## Ba2Au2Bi (space group Immm)
r2SCAN+rVV10 results
second-order elastic constant C11: 72.3 GPa
second-order elastic constant C12: 30.1 GPa
second-order elastic constant C13: 38.8 GPa
second-order elastic constant C22: 64.1 GPa
second-order elastic constant C23: 31.5 GPa
second-order elastic constant C33: 68.1 GPa

## BaSrGaGeN (space group P21/m)
r2SCAN+rVV10 results
second-order elastic constant C11: 84.4 GPa
second-order elastic constant C12: 25.0 GPa
second-order elastic constant C13: 32.9 GPa
second-order elastic constant C22: 123 GPa
second-order elastic constant C23: 21.1 GPa
second-order elastic constant C33: 83.9 GPa

## henmilite (Ca2Cu[B(OH)4]2(OH)4)
r²SCAN results
second-order elastic constant C44: 25.5 GPa
second-order elastic constant C55: 23.3 GPa
second-order elastic constant C66: 20.1 GPa
second-order elastic constant C14: -7.6 GPa
second-order elastic constant C15: -0.8 GPa
second-order elastic constant C16: 4.0 GPa

## BaTm2O4 (space group Pnma)
r²SCAN results
second-order elastic constant C44: 69.1 GPa
second-order elastic constant C55: 68.9 GPa
second-order elastic constant C66: 63.5 GPa

## AgTeS2O8 (space group C2/m)
r2SCAN+rVV10 results
second-order elastic constant C46: -2.2 GPa

## AlCr3VS8 (space group R3m)
r²SCAN results
second-order elastic constant C11: 126 GPa
second-order elastic constant C12: 41.7 GPa
second-order elastic constant C13: 36.2 GPa
second-order elastic constant C33: 134 GPa
second-order elastic constant C44: 37.9 GPa
second-order elastic constant C14: 8.0 GPa

## ScPd5As (space group P4/mmm)
r²SCAN results
second-order elastic constant C11: 224 GPa
second-order elastic constant C12: 135 GPa
second-order elastic constant C13: 120 GPa
second-order elastic constant C33: 236 GPa
second-order elastic constant C44: 66.9 GPa
second-order elastic constant C66: 74.0 GPa

## La6CSe3S2 (space group C2/m)
r2SCAN+rVV10 results
second-order elastic constant C11: 137 GPa
second-order elastic constant C12: 43.3 GPa
second-order elastic constant C13: 62.0 GPa
second-order elastic constant C22: 137 GPa
second-order elastic constant C23: 61.6 GPa
second-order elastic constant C33: 121 GPa